Computed values

Compound, Space group, System, Functional, Remark, Enthalpy of formation [eV atom⁻¹], measured
Ti₂NbHfO₈, No. 115, -, PBE, -, -2.93, -
PtNi3Ge4, R3, -, PBEsol, -, -0.23, -
TiNbAl6, C2/m, -, PBEsol, -, -0.42, -
TiZrBa₂O₆, No. 25, -, LDA, doubtful: it includes the strain energy of another functional's geometry, -3.57, -
TiNbCo4, F-43m, -, LDA, -, -0.30, -
Ru₂LaCaO₆, No. 225, -, SevenNet-l3i5 (machine-learned potential), -, -1.81, -
Ba3SrTa2O9, P-3m1, -, SevenNet-0 (machine-learned potential), -, -3.03, -
Cd4ZnSe4Te, R3m, -, PBE+D3, doubtful: it includes the strain energy of another functional's geometry, -0.54, -
HfGeSi₂O₈, No. 119, -, LAK, doubtful: it includes the strain energy of another functional's geometry, -2.77, -
Fe₉Mn₃O₁₆, No. 25, -, PBE+U, -, -1.78, -
Ru₂WTi, No. 123, -, WC, -, -0.26, -
Cu₂CdMgO₄, No. 6, -, PBE, -, -1.06, -
HfBaH₆, No. 12, -, RPBE, -, -0.26, -
NaCl-type WN, -, -, MACE-MPA-0 (machine-learned potential), -, 0.18, WN (phase not stated): formation enthalpy = -24 kJ/mol
PbAsO₃, No. 225, -, PBEsol, -, -1.15, -
SiGe₇, No. 215, -, PBEsol, -, 0.01, -
Mo₃WTe₈, No. 44, -, optB88-vdW, doubtful: it includes the strain energy of another functional's geometry, -0.12, -
ZrWTe₄, No. 11, -, optB88-vdW, -, -0.42, -
AgNb₃, No. 10, -, r2SCAN, -, 0.16, -
LiNaS₂, No. 156, ordered P3m1 structure with 75% unlike-atom pairs, PBE, -, -0.88, -
Al₂GaIn₂P₅, No. 44, -, PET-OMat-S (machine-learned potential), -, -0.42, -
Sr2Hg4CdTl, R-3m, -, PET-OMAD-S (machine-learned potential), -, -0.43, -
Sn₃MgO₄, No. 99, -, r2SCAN, doubtful: it includes the strain energy of another functional's geometry, -1.61, -
SnHfSr₂O₆, No. 83, -, LDA, doubtful: it includes the strain energy of another functional's geometry, -3.14, -